PET-OMat-S (machine-learned potential) gives the lanthanum titanium tantalum oxide LaTiTaO6 [P312, #149] an atomic volume of 13.8 Å³/atom.